Computed values

compound & space group & system & measured & functional & result \\
\hline
NaLiTe & P4/nmm & - & - & DFT-r2SCAN & energy of formation -1.2 eV per atom \\
digallium trisulfide & Cmc2_1, No. 36 & - & Ga2S3 (Cc): band gap = 3.2 eV & r2SCAN+D3(BJ) & computed band gap 2.1 eV \\
dinickel germanide & P6_3/mmc, No. 194 & gallium on the germanium site, 1 in 12 & - & BEEF-vdW & substitution energy -0.3 eV \\
β-Cr2N & P-31m & (10-10) surface, 16.3 Å film & Cr2N (P-31m): work function = 3.45 eV (film, 298 K, ion-plasma coating on steel, glow-discharge cleaned, contact potential difference) & DFT (LDA) & work function 4.2 eV \\
Ta2PdC & R-3m, No. 166 & neutral missing carbon atom, 28-atom cell & - & DFT-HSE06 & density of states within about 0.4 eV of the Fermi level 0.447 states/eV per atom \\
Y2AuCuSi2 & P-6m2, No. 187 & neutral missing silicon atom (next to 3 Au), 24-atom cell & - & DFT-HSE06 & density of states within about 0.4 eV of the Fermi level 0.378 states/eV per atom \\
Y4RuNi3(110) surface & P4/mmm, No. 123 & 11.8 Å film & - & DFT-r2SCAN & density of states within about 0.2 eV of the Fermi level 0.708 states/eV per atom \\
CdSiN2 & Pna2_1, No. 33 & carbon on the nitrogen site (site 2 of 2), 1 in 16 & - & DFT-r2SCAN & net spin moment of the cell 1 μB; largest spin moment on one atom 0.369 μB \\